compound & symmetry & system & theory & result \\
\hline
monoclinic CoGe & C2/m & -0.8% biaxial strain in the (001) plane & PBEsol & longest center-to-vertex distance in the Ge coordination polyhedron 2.462 Å; (001) out-of-plane strain 0.540 % \\
Si$_8$C$_5$Ge$_3$ & Cm & under uniaxial strain of -2.4% in the [001] direction & r2SCAN & longest center-to-vertex distance in the Ge coordination polyhedron 2.329 Å; average strain perpendicular to the loading direction 0.575 % \\
ordered NiGe$_{0.125}$Si$_{0.875}$ & Cm & biaxially strained by -1.6% in the (001) plane & r2SCAN & longest center-to-vertex distance in the Ge coordination polyhedron 2.689 Å; (001) out-of-plane strain 1.431 % \\
ordered Sn$_{0.2}$Ge$_{0.4}$Si$_{0.4}$ & Cm & biaxially strained by +1.5% in the (001) plane & r2SCAN & longest center-to-vertex distance in the Ge coordination polyhedron 2.650 Å; (001) out-of-plane strain -0.900 % \\
ordered PtGe$_{0.25}$Si$_{0.75}$ & Pm & under uniaxial strain of +1.2% in the [100] direction & PBEsol & longest center-to-vertex distance in the Ge coordination polyhedron 2.918 Å; average strain perpendicular to the loading direction -0.403 % \\
BaGe & Cmcm & +1% uniaxial strain along [001] & PBEsol & longest center-to-vertex distance in the Ge coordination polyhedron 2.635 Å; average strain perpendicular to the loading direction -0.207 % \\
MnFe3Ge8 & C222 & - & LDA & longest center-to-vertex distance in the Ge coordination polyhedron 3.076 Å \\
RuPtGeSi & P2$_1$ & biaxially strained by +1.5% in the (010) plane & PBE & longest center-to-vertex distance in the Ge coordination polyhedron 3.203 Å; (010) out-of-plane strain -1.682 % \\
ordered PdNiSi$_{0.5}$Ge$_{1.5}$ & Pm & biaxially strained by -3% in the (001) plane & PBEsol & longest center-to-vertex distance in the Ge coordination polyhedron 2.766 Å; (001) out-of-plane strain 3.851 % \\
Pt2Ni6GeSi7 & Pm & -3% biaxial strain in the (001) plane & PBE & longest center-to-vertex distance in the Ge coordination polyhedron 2.769 Å; (001) out-of-plane strain 3.357 % \\
Ni2GeSi & Pmn21 & - & PBE & longest center-to-vertex distance in the Ge coordination polyhedron 2.781 Å \\
GeSi$_2$O$_6$ & C2 & under uniaxial strain of +1% in the [100] direction & PBE & longest center-to-vertex distance in the Ge coordination polyhedron 1.756 Å; average strain perpendicular to the loading direction -0.182 % \\